r2SCAN+rVV10 predicts that the reaction O-H* + O-NbF4* → (O)2NbF3* + HF (later ligand exchange; following O-H* + NbF5 → O-NbF4* + HF; the grafted Nb is bonded to one O and one OH of the surface) on amorphous SiO2 with 4.1 OH per nm² (1.45 nm² cell) (remark: one patch of a glass that a learned potential made; the saddle may be that of another motion) has a R(H-F) in the transition-state geometry, new bond of 0.93 Å, a TS bond length of the O–H bond that is cleaved of 2.99 Å, a TS bond length of the Nb–F bond that is cleaved of 2.35 Å and a lower bound on the magnitude of the imaginary frequency at the transition state of 213 cm⁻¹.